amorphous InGaZnO4 (cooled at 270 K/ps), O atom (neighbours Zn at 1.99 Å (which has 3 O), Ga at 1.99 Å (5 O), Ga at 2.05 Å (5 O), In at 2.20 Å (6 O); 2.74 Å from the defect) at an O vacancy (charge 0; the missing O was bonded to 1 Ga and 2 Zn; nearest metals Ga at 1.5 Å, Zn at 1.7 Å, Zn at 1.9 Å, Ga at 2.7 Å and Ga at 2.7 Å) by HSE06 on r²SCAN geometries (remark: such values missed their lab check; a learned potential made the glass; includes a lasting rearrangement of the glass) => NQCC C_Q for ¹⁷O -1.35 MHz, quadrupolar asymmetry 0.29
amorphous ternary oxide containing indium and zinc in a mole ratio of 1 to 2, O atom (bonded to 2 In and 2 Zn; 2.41 Å from the defect) at interstitial H (charge -1; as H on metal; nearest metals Zn at 1.7 Å, Zn at 1.7 Å, Zn at 1.8 Å, Zn at 2.8 Å and In at 3.2 Å) by LAK on r²SCAN geometries (remark: such values missed their lab check; a learned potential made the glass; it may ionize in a larger cell; usually not the lowest form at this charge) => NQCC C_Q for ¹⁷O 2.39 MHz
amorphous InGaZnO_x (In/Ga/Zn molar ratio 2/1/1), O atom (bonded to 3 In and 1 Zn; 2.98 Å from the defect) at an O vacancy holding two H (charge +2; as one H on metal and a hydroxyl; the missing O was bonded to 1 In, 1 Ga and 2 Zn; nearest metals In at 1.8 Å, Zn at 2.0 Å, Zn at 2.2 Å, Ga at 2.4 Å and Zn at 3.6 Å) by HSE06 on r²SCAN geometries (remark: such values missed their lab check; a learned potential made the glass) => NQCC C_Q for ¹⁷O -2.28 MHz
amorphous InGaZnO_x (In/Ga/Zn molar ratio 3/1/1), O atom (bonded to 4 In; 3.08 Å from the defect) at an O vacancy (charge 0; the missing O was bonded to 1 In and 2 Ga; nearest metals Ga at 1.6 Å, In at 1.7 Å, Ga at 2.4 Å, Zn at 2.6 Å and In at 3.4 Å) by HSE06 on r²SCAN geometries (remark: such values missed their lab check; a learned potential made the glass) => NQCC C_Q for ¹⁷O 2.24 MHz